First-principles data

## Nb5TaAs2P4 (space group Imm2)
SCAN results
mean density of states in a window of roughly ±0.4 eV centred on E_F: 0.229 states/eV per atom

## Si6C5Ge (space group P3m1), under 3 GPa pressure
SCAN results
mean density of states in a window of roughly ±0.4 eV centred on E_F: 0.130 states/eV per atom

## Fe4Ta2O9 (space group P-3c1)
r2SCAN meta-GGA results
mean density of states in a window of roughly ±0.4 eV centred on E_F: 0.415 states/eV per atom
spin polarisation in the vicinity of the Fermi level: -100 %
maximum local spin moment: 3.682 Bohr magnetons

## NbV2TiO8 (space group Pmmm)
DFT-LDA results
mean density of states in a window of roughly ±0.4 eV centred on E_F: 0.518 states/eV per atom
spin polarisation in the vicinity of the Fermi level: 70.26 %
maximum local spin moment: 1.213 Bohr magnetons